DFT results

[r2SCAN+U+rVV10] monoclinic K2V3Br8 (C2/m, no. 12): E_form = -1.41 eV per atom
[r2SCAN+rVV10] orthorhombic CaGdCuTe3 (Cmcm, no. 63): E_form = -1.33 eV per atom
[DFT-r2SCAN] LaPd3Al5 (Cmcm): E_form = -0.77 eV per atom
[r2SCAN+rVV10] monoclinic Cs3TmBi2Se6 (C2/m, no. 12): E_form = -1.29 eV per atom